Calculated properties

According to DLPNO-CCSD(T)/CBS//B3LYP-D4 plus ωB97M-V/SMD solvation with no outer waters and a literature proton hydration energy, the dissociation of [Zn(C₂HO₄)(H₂O)₄]⁺ into [Zn(C₂O₄)(H₂O)₄] and H⁺ in aqueous solution (ligand, in any protonation state: oxalate) (remark: the same calculation in ωB97M-V/SMD missed its lab check; the method's mean absolute error on like measurements is 4.4 log units) has an acid dissociation exponent at 25 °C of 0.0.
According to ωB97M-V/SMD//B3LYP-D4 with 12 explicit outer waters, the dissociation of [Pt(OH)(H₂O)₃]⁺ into [Pt(OH)₂(H₂O)₂] and H⁺ in aqueous solution (remark: this method missed its lab check; the method's mean absolute error on like measurements is 1.6 log units) has an acid dissociation exponent at 25 °C of 5.3 and a standard reaction Gibbs energy at 25 °C of 30.2 kJ/mol.
At the r2SCAN-D4/SMD//B3LYP-D4 with 12 explicit outer waters level, the solution-phase ionization [Si(C₆H₄O₂)₂(OH)]⁻ + H₂O ⇄ [Si(C₆H₄O₂)₂(OH)₂]²⁻ + H⁺ (solvent: water) (ligand, in any protonation state: catecholate) (remark: the same calculation in ωB97M-V/SMD missed its lab check; the method's mean absolute error on like measurements is 2.6 log units) shows an acid dissociation exponent at 25 °C of 4.3.
According to r2SCAN-D4/SMD//B3LYP-D4 with 12 explicit outer waters, the aqueous equilibrium [NbO(C2H3O2)(OH)2(H2O)] + H2O ⇌ [NbO(C2H3O2)(OH)3(H2O)]⁻ + H⁺ (ligand, in any protonation state: acetate) (remark: the same calculation in ωB97M-V/SMD missed its lab check; the method's mean absolute error on like measurements is 2.6 log units) has an acid dissociation exponent at 25 °C of 1.2.
At the ωB97M-V/SMD//B3LYP-D4 with 12 explicit outer waters plus a DLPNO-CCSD(T) correction found without them level, the dissociation of aqueous [NbF₄(OH)(H₂O)] into H⁺ and [NbOF₄(H₂O)]⁻ (remark: the same calculation in ωB97M-V/SMD missed its lab check; the method's mean absolute error on like measurements is 1.9 log units; a species often fell apart among outer waters) shows an acid dissociation exponent at 25 °C of -8.2.
According to r2SCAN-D4/SMD//B3LYP-D4 with 12 explicit outer waters, the deprotonation of [GeF₂(OH)₂(H₂O)₂] in water to give [GeF₂(OH)₃]⁻, H₂O and H⁺ (remark: the same calculation in ωB97M-V/SMD missed its lab check; the method's mean absolute error on like measurements is 2.6 log units) has an acid dissociation exponent at 25 °C of 2.0.
According to r2SCAN-D4/SMD//B3LYP-D4 with 12 explicit outer waters, the deprotonation of C₆H₁₀NO₆⁺ to C₆H₉NO₆ and H⁺ in aqueous solution (ligand, in any protonation state: nitrilotriacetate) (remark: the method's mean absolute error on like measurements is 2.0 log units; a structure keeps a stray imaginary mode) has an acid dissociation exponent at 25 °C of 0.0.
According to ωB97M-V/SMD//B3LYP-D4 with no outer waters and a literature proton hydration energy, the dissociation of [Ru(NO₃)(H₂O)₅]⁺ into [Ru(NO₃)(OH)(H₂O)₄] and H⁺ in aqueous solution (ligand, in any protonation state: nitrate) (remark: this method missed its lab check; the method's mean absolute error on like measurements is 4.1 log units) has an acid dissociation exponent at 25 °C of 11.3 and a standard reaction Gibbs energy at 25 °C of 64.5 kJ/mol.
At the ωB97M-V/SMD//B3LYP-D4 with no outer waters and a literature proton hydration energy level, the deprotonation of aqueous [VO(O₂)(OH)(H₂O)₃] to give [VO(O₂)(OH)₂]⁻, 2 H₂O and H⁺ (ligand, in any protonation state: peroxide) (remark: this method missed its lab check; the method's mean absolute error on like measurements is 4.1 log units) shows an acid dissociation exponent at 25 °C of -7.5 and a standard reaction Gibbs energy at 25 °C of -42.9 kJ/mol.
At the LC-ωPBE-D3(BJ)/SMD//B3LYP-D4 with no outer waters and a literature proton hydration energy level, the aqueous equilibrium [HfF(OH)3(H2O)2] ⇌ [HfF(OH)4(H2O)]⁻ + H⁺ (remark: the same calculation in ωB97M-V/SMD missed its lab check; the method's mean absolute error on like measurements is 4.1 log units) shows an acid dissociation exponent at 25 °C of 9.5.
According to r2SCAN-D4/SMD//B3LYP-D4 with 12 explicit outer waters, the dissociation of [Co(HSO₄)(H₂O)₅]⁺ into [Co(SO₄)(H₂O)₅] and H⁺ in aqueous solution (ligand, in any protonation state: sulfate) (remark: the same calculation in ωB97M-V/SMD missed its lab check; the method's mean absolute error on like measurements is 2.6 log units) has an acid dissociation exponent at 25 °C of -3.3.
According to r2SCAN-D4/SMD//B3LYP-D4 with no outer waters and a literature proton hydration energy, [Cr(C₃H₄N₂)(H₂O)₅]3+ = [Cr(C₃H₄N₂)(OH)(H₂O)₄]2+ + H+ (aqueous) (ligand, in any protonation state: imidazole) (remark: the same calculation in ωB97M-V/SMD missed its lab check; the method's mean absolute error on like measurements is 4.0 log units) has an acid dissociation exponent at 25 °C of -3.9.